DFT results

Within RPBE, diffusion of a vacant Ta site along the (10-13) twin boundary in TaN of WC type (remark: not checked against measurements) is found to have a defect segregation energy with respect to bulk TaN (negative = bound) of -1.06 eV.
The band of the Hf-O stretch of O bonded to Hf and Mo (mixed with the antisymmetric Hf-O stretch of OH bonded to two Hf; one mode per cell) at the reacting site after the step O-H* + MoO2Cl2 → O-MoO2Cl* + HCl on hydroxyl-covered monoclinic HfO2(001) with 7.6 bridged OH groups per nm² (slab model with a cell area of 1.1 nm²) was studied in r²SCAN+rVV10 (remark: not checked against measurements; the product may have lower forms; less sure, as it couples to atoms that were held), where its IR intensity per cell with the field normal to the surface equals 2.4 km/mol.
Within hybrid DFT (HSE06), Mg on Si's site next to P on Si's site in beta-Si3N4 (space group P63/m) (in its lowest form at each charge) (remark: not checked against measurements) is found to have a trace of the relaxation volume tensor for q = -1, E_F at the VBM of 6.3 Å³, a charge-state -1 relaxation volume, Fermi level pinned to the conduction band edge of 4.1 Å³, a dE_f/dε_∥ ((001) biaxial strain, tension positive, charge state -1, E_F = E_VBM) of -107 meV/%, a strain derivative of the defect formation energy for uniaxial stress along [100] (tensile strain positive), charge state -1, E_F at the VBM, minimum over defect orientations of -55 meV/% and a maximum strain derivative of the defect formation energy over orientations, uniaxial tension along [100], charge state -1, Fermi level at the VBM of -10 meV/%.
Within DFT (r2SCAN), the 13 O atoms (those within 4 Å of the defect) at an O vacancy (charge 0; the missing O was bonded to 3 Zn; nearest metals Zn at 1.6 Å, Zn at 1.7 Å, Zn at 2.1 Å, Zn at 3.0 Å and Zn at 3.0 Å) in amorphous In-Ga-Zn oxide (In:Ga:Zn = 1:1:4) (remark: not checked against measurements; a learned potential made the glass) is found to have an initial-state contribution to the mean oxygen 1s binding-energy shift from the same atoms in the absence of the defect of 0.07 eV.
missing O atom near the interface of a HfO2 film on Ge(001) (1.2 Å into the amorphous HfO2 from interface 1, the upper (001) face of Ge against HfO2, at a site bonded to 1 Ge + 1 Hf, Fermi level at the VBM of Ge, against O2 molecules) was studied in DFT (r2SCAN) (remark: one site in one model; not checked against measurements), where its E_f (q = 0) equals 2.94 eV.
Within PBEsol on r²SCAN geometries, Cr in solid solution in tungsten monocarbide (space group P-6m2, hexagonal) (Δμ_i ≤ 0 and vacancy E_f ≥ 0 as the only bounds on the rich limits, no limits from other compounds) (remark: the same calculation in r2SCAN missed its lab check) is found to have an equilibrium activation energy Q for diffusion via W vacancies in the W-rich limit, measured from its lowest-energy site of 10.62 eV and an equilibrium E_a for W-vacancy-assisted diffusion from the ground-state site, C-rich of 10.13 eV.
Within harmonic transition-state theory on rev-vdW-DF2, the elementary step MoCl5(ads) + SiCl3(ads) → MoCl4(ads) + SiCl4(ads) on Mo/Si-terminated tetragonal MoSi2(110) (remark: this method missed its lab check on barriers) is found to have a base-10 logarithm of the per-site forward rate constant in s⁻¹ at 200 °C and unit coverages of 4.6, a base-10 logarithm of the per-site forward rate constant in s⁻¹ at 300 °C and unit coverages of 6.1, a base-10 logarithm of the per-site forward rate constant in s⁻¹ at 400 °C and unit coverages of 7.1 and a log10 of the reverse rate coefficient in s⁻¹ per surface site at 300 °C, for unit coverages of the reacting species of 5.1.
Within PBE0-D3(BJ)//ωB97X-D3(BJ), the gas-phase dissociative ionization e⁻ + Pt(OH)(acac) → Pt(acac) + OH⁺ + 2 e⁻ (acac: acetylacetonato) (remark: not checked against measurements) is found to have a thermochemical reaction threshold ΔE(0 K) of 16.53 eV.
Within DFT (r2SCAN), (110) cleavage of CuBe (space group Pm-3m, cubic) (copper and beryllium in the top layer of each fracture surface, split between planes spaced 1.89 Å apart) is found to have an energy per unit area to pull the two half-crystals rigidly apart by 0.15 Å of 0.123 J/m^2, an energy per unit area to pull the two half-crystals rigidly apart by 0.3 Å of 0.424 J/m^2, an energy per unit area to pull the two half-crystals rigidly apart by 0.45 Å of 0.816 J/m^2, an energy per unit area to pull the two half-crystals rigidly apart by 0.6 Å of 1.239 J/m^2, an energy per unit area to pull the two half-crystals rigidly apart by 0.8 Å of 1.788 J/m^2 and an energy per unit area to pull the two half-crystals rigidly apart by 1.05 Å of 2.392 J/m^2.
Within LAK on r²SCAN geometries, the F-43m GaP host with indium incorporated at 3.12% of the gallium lattice positions (7.7×10²⁰ cm⁻³) (periodically doped with neutral impurities, r2SCAN cell parameters from before doping, excluding SOC) (remark: not checked against measurements) is found to have a doped-to-undoped conduction band velocity ratio at the filling level for one electron per dopant, corrected for supercell band folding of 0.98, a Bloch character of the unfolded conduction band at the filling level for one electron per dopant atom of 97 %, an In character of the conduction band at the Fermi level corresponding to one electron per dopant of 1.6 % and a site-projected conduction-band weight (replaced atom, before doping, at the level reached with one electron per dopant) of 1.9 %.
An O atom (bonded to 4 In; 3.14 Å from the defect) at an O vacancy with one H 2.1 Å away (charge -1; as H on metal; the missing O was bonded to 3 In; the metals nearest to the vacant site are In at 1.6 Å, In at 1.8 Å, In at 2.1 Å, In at 3.6 Å and In at 3.8 Å) in a-In2O3 was studied in LAK on r²SCAN geometries (remark: such values missed their lab check; a learned potential made the glass; it may ionize in a larger cell; metals trap two of the electrons, and in HSE06 such forms are almost never as stable as charge +1), where its oxygen-17 quadrupolar coupling C_Q equals -3.22 MHz.
Within PBEsol on r²SCAN+rVV10 geometries, a short-circuited TiN(111)/Al0.67Sc0.33N(0001)/TiN(111) capacitor with a wurtzite film and Ti-terminated electrodes (8 cation planes thick, ordered alloy with zigzag chains of the rarer cation, rock-salt TiN strained to fit the film, abrupt single-domain model, with 1/3 N removed and 1/3 O added for each outermost cation at its top interface, polarized toward the top interface) (remark: not checked against measurements; the electrode is strained by up to 5.6%; includes any change in the interface's reconstruction) is found to have an energy of replacing N at the stoichiometric interface, relative to N2 and O2 at 0 K, uncorrected of -3.04 eV per N replaced.
a C vacancy near the SiO2/4H-SiC(11-20) interface (5.3 Å past interface 1 into 4H-SiC, position bonded to 4 silicon atoms) was studied in hybrid DFT (HSE06) (remark: one site in one model; this method missed its lab check), where its thermodynamic charge-state transition energy (+1/0) measured from the valence band top of amorphous SiO2 equals 3.98 eV, its energy from the +1/0 transition level up to the amorphous SiO2 CBM equals 3.49 eV, its Fermi level above the 4H-SiC VBM at which charge states 0 and -2 have equal formation energy equals 2.80 eV, its energy of the 4H-SiC CBM above the 0/-2 transition level equals 0.34 eV, its thermodynamic charge-state transition energy (0/-2) measured from the valence band top of amorphous SiO2 equals 5.19 eV and its energy from the 0/-2 transition level up to the amorphous SiO2 CBM equals 2.29 eV.
An ordered monolayer of the carboxylic acid C12H24O3 (R-COOH → RCOO* + ½ H2, R = 11-hydroxyundecyl) on adsorbate-free RuAl(110) was studied in rev-vdW-DF2 (remark: this kind of calculation missed its lab check; r2SCAN+rVV10's magnetism here may be an artefact), where its grafting density σ with minimum energy per molecule (σ = 3.19, 3.99 or 5.32) equals 5.32 molecules/nm².
Within TASK on r²SCAN geometries, GaP (F-43m) with Ge on 1.56% of the Ga sites (3.9×10²⁰ cm⁻³) (periodic array of neutral dopants, at the undoped r2SCAN lattice, no spin-orbit coupling) (remark: not checked against measurements; its carriers are neither clearly free nor bound) is found to have a computed average position of the spin-majority impurity-derived gap band with respect to the valence band top of 2.25 eV, a computed lowest energy of the dopant-induced majority-spin band in the gap, referenced to the top of the valence band of 1.97 eV, a computed upper edge of the majority-spin impurity band in the gap, measured from the valence band maximum of 2.34 eV, a majority-spin in-gap impurity band (IB) filling factor of 55 %, a Ge character of the majority-spin in-gap impurity band of 24 % and a contribution of the atoms neighboring Ge to the majority-spin in-gap impurity band of 35 %.
Within rev-vdW-DF2, the band of the C-H stretch of CH bonded to two C and O (3 modes per cell) at the reacting site after the step O-H* + Hf(OiPr)4 → O-Hf(OiPr)3* + iPrOH on α-cristobalite SiO2(101) slab bearing 4.9 single silanols (≡Si-OH) per square nanometer of surface (slab model with a cell area of 1.6 nm²) (remark: not checked against measurements; the product may have lower forms) is found to have an IR intensity per cell with the field normal to the surface of 36 km/mol.
Within r²SCAN+rVV10, the band of the torsion of OH bonded to Si (2 modes per cell) at the reacting site before the step O-H* + MoO2Cl2 → O-MoO2Cl* + HCl on Si(111), with one OH on each top Si atom (1.2 nm² cell) (remark: an idealized termination; less sure, as it couples to atoms that were held) is found to have a lowest harmonic frequency in the band of 325 1/cm and a maximum harmonic wavenumber among the band's modes of 332 1/cm.
A Zn atom (bonded to 4 O at 1.89 to 2.47 Å) in amorphous ternary oxide containing indium and zinc in a mole ratio of 2 to 1 (sample 3, generated by quenching, no defect introduced) was studied in LAK on r²SCAN geometries (remark: such values missed their lab check; a learned potential made the glass), where its ⁶⁷Zn NQCC (C_Q) equals 48.6 MHz.
Hf(NH2)(HF)F3(ads) → Hf(NH2)F3(ads) + HF(ads) on mixed-terminated (Hf/N) HfN(100) was studied in RPBE//rev-vdW-DF2 (remark: freeing the products takes more than this barrier; a reactant or product has no intact minimum), where its forward barrier E_a,fwd, referenced to the adsorbed reactant equals 0.11 eV.
Within rev-vdW-DF2, an ordered monolayer of the phosphonic acid C11H23O3P (R-PO(OH)2 → RPO3H* + H*, R = undec-10-enyl, H* on a surface anion) on bare rutile SnO2(110) (packing density 3.11 molecules/nm², 2 per supercell) (remark: this kind of calculation missed its lab check; sensitive to the slab's thickness; such tilts were far too large; a proton has passed between the heads, so the equation gives their average form) is found to have a mean tilt angle θ of the tails relative to the surface normal of 56.5 deg.
Within ωB97X-D3(BJ), the product complex for the gas-phase silylation reaction Al(CH3)2Cl + Si2Cl6 → Al(SiCl3)(CH3)2 + SiCl4 (calculated as a singlet) is found to have a Si–Cl separation for the bond created by the reaction of 2.06 Å and a Mayer bond order of the new Si–Cl bond made by the reaction of 1.07.
Within r²SCAN on HSE06 geometries, manganese on a lattice site in C (space group No. 227) (charge +1, spin 1, about C3v symmetry, nucleus: Mn with 12 C at 1.77 to 2.56 Å, part of the defect and with the most spin) (remark: transition-metal guests' couplings missed their lab check; the orbital term is left out, and may be large) is found to have an isotropic hyperfine constant a of ⁵⁵Mn of 20.5 MHz and an A_aniso(⁵⁵Mn) (A∥ = A_iso + 2A_aniso) of 1.07 MHz.
the reaction Co(iPr-amd)2* → Co(iPr-amd)* + iPr-amd* on Co/Si-terminated CoSi(100) precovered with 5.1 Cl per nm² (1.56 nm² cell, iPr-amd: N,N'-diisopropylacetamidinate) was studied in rev-vdW-DF2 (remark: this method missed its lab check on clean surfaces' barriers; the surface itself rearranges; the layer rearranges into a higher form than its reference, and a lower one may exist; a lower path may have been missed; no saddle was found on the path), where its apparent barrier along the proposed path, referenced to the gas-phase reactant equals -0.33 eV.
A C atom (in C2H5S; bonded to 2 H, C and S) of reacted EtSH (split into C2H5S (on Al) and H (on O)) on hydroxylated α-Al2O3(1-102), with 4.1 terminal OH and 4.1 bridging OH per nm² (coverage 0.82 per nm²) was studied in r²SCAN on r²SCAN+rVV10 geometries (remark: other products may be lower), where its initial-state Bader charge of C (no core hole) equals -0.03 e, its C Bader charge (core-hole state, incl. hole charge) equals -1.06 e and its number of electrons gained by the adsorbate on core-hole formation from Bader analysis, which overestimates the charge transfer equals 0.16.